{"compound": "MoIr3", "space_group": "P63/mmc", "system": "Y substituting for Mo, 1 in 6", "method": "MS-PBEl", "near-Fermi-level density of states (DOS, window half-width ≈ 0.4 eV) [states/eV per atom]": 0.513}
{"compound": "Ti5VC3", "space_group": "Cmmm", "system": "neutral V vacancy, 36-atom cell", "method": "PBEsol", "near-Fermi-level density of states (DOS, window half-width ≈ 0.4 eV) [states/eV per atom]": 0.746}
{"compound": "Ta₂Mo intermetallic", "space_group": "P3̄m1, #164", "system": "zirconium at the tantalum position (ZrTa) (next to 6 Mo and 2 Ta), 1 out of 24", "method": "SCAN+rVV10", "near-Fermi-level density of states (DOS, window half-width ≈ 0.4 eV) [states/eV per atom]": 0.983}
{"compound": "Mg₃Ir₂RhIn₃ intermetallic", "space_group": "P6̄2m, #189", "system": "neutral interstitial boron atom (Bᵢ), calculated in a cell of 27 atoms", "method": "TM", "near-Fermi-level density of states (DOS, window half-width ≈ 0.4 eV) [states/eV per atom]": 0.403}
{"compound": "ZrRhZnIn intermetallic", "space_group": "F4̄3m, #216", "method": "HSE06", "near-Fermi-level density of states (DOS, window half-width ≈ 0.4 eV) [states/eV per atom]": 0.327}
{"compound": "Mn₄FeNi₁₅ intermetallic", "space_group": "P4/mmm, #123", "system": "cobalt at the nickel position (CoNi) (site 4 of 6), Co doping level: 3.33%", "method": "PBEsol", "near-Fermi-level density of states (DOS, window half-width ≈ 0.4 eV) [states/eV per atom]": 1.054, "spin polarisation in the vicinity of the Fermi level [%]": 8.24, "maximum spin magnetic moment on a single atom [μ_B]": 3.112}
{"compound": "Ag₇Cu₂In₃ intermetallic", "space_group": "Pm, #6", "system": "tin at the indium position (SnIn) (12-fold site), 1 out of 9", "method": "HSE06", "near-Fermi-level density of states (DOS, window half-width ≈ 0.4 eV) [states/eV per atom]": 0.242}
{"compound": "Sr2PtAl", "space_group": "R3m", "system": "neutral Al vacancy, 28-atom cell", "method": "HISS", "near-Fermi-level density of states (DOS, window half-width ≈ 0.4 eV) [states/eV per atom]": 0.603}
{"compound": "MnFePt₂Ni₄ intermetallic", "space_group": "C2/m, #12", "system": "zinc at the iron position (ZnFe), 1 out of 4", "method": "r²SCAN+rVV10", "near-Fermi-level density of states (DOS, window half-width ≈ 0.4 eV) [states/eV per atom]": 0.820, "spin polarisation in the vicinity of the Fermi level [%]": -54.72, "net spin magnetization integrated over the cell [μ_B]": 38.66, "maximum spin magnetic moment on a single atom [μ_B]": 3.715}
{"compound": "N1 O2 Zr6", "space_group": "Pnnm, #58", "system": "neutral oxygen vacancy (VO), calculated in a cell of 36 atoms", "method": "HSE06", "near-Fermi-level density of states (DOS, window half-width ≈ 0.4 eV) [states/eV per atom]": 0.393}
{"compound": "LaPt2ZnSi", "space_group": "P4/nmm", "method": "vdW-DF3-opt2", "near-Fermi-level density of states (DOS, window half-width ≈ 0.4 eV) [states/eV per atom]": 0.673}
{"compound": "Nb1 Se1 Si1", "space_group": "P4/nmm, #129", "method": "HSE06+D3(BJ)", "near-Fermi-level density of states (DOS, window half-width ≈ 0.4 eV) [states/eV per atom]": 0.337}